With CAM-B3LYP, we obtain for Cl1 I5 Zr2 (#38) a theoretical highest occupied to lowest unoccupied eigenvalue gap of 3.744 eV.